Simulation summary

formula; symmetry; functional; static dielectric constant
AgAsTeO6; P-31c; DFT-r2SCAN; 9.3
CuMg5O6; C2/m; r2SCAN and HSE06; 11.1